Mo((CH3)3CN) adsorbed on Mo(110) precovered with 10.7 O per nm² (surface cell area 1.12 nm²) was studied in RPBE//rev-vdW-DF2 (remark: the same calculation in rev-vdW-DF2 missed its lab check on clean surfaces; the layer rearranges into a higher form than its reference, and a lower one may exist; the layer has a lower arrangement that the search missed), where its E_f (vs. Mo(s), CH4(g), NH3(g), H2(g)) equals 5.02 eV.

Within rev-vdW-DF2, Ru(CH3C(CH2)C(CH2)CH2)(CO)3 adsorbed on the Ru(10-15) surface (remark: this method missed its lab check; some starts fell apart, so it may be short-lived) is found to have an E_f (vs. Ru(s), CH4(g), H2O(g), H2(g)) of 6.77 eV.